First-principles data

compound, case, theory, remark, +5/+4 trap level above the valence band edge of amorphous InGa3Zn2O8 [eV], "thermodynamic transition level (+5/+4), energy below the conduction band minimum of amorphous InGa3Zn2O8 [eV]", +5/+4 trap level above the valence band edge of amorphous Al2O3 [eV], "thermodynamic transition level (+5/+4), energy below the conduction band minimum of amorphous Al2O3 [eV]", +4/+3 trap level above the valence band edge of amorphous InGa3Zn2O8 [eV], "thermodynamic transition level (+4/+3), energy below the conduction band minimum of amorphous InGa3Zn2O8 [eV]"
N on O's site near the interface of amorphous Al2O3 on amorphous InGa3Zn2O8, "1.1 Å into the amorphous InGa3Zn2O8 from interface 1, at a site bonded to 2 Ga + 1 In", HSE06, one site in one model; includes a wider rearrangement of the stack; not converged with the cell's size; an unsure charge correction; its depth differs with its charge; this method missed its lab check, 1.34, 1.52, 1.09, 4.35, 1.77, 1.09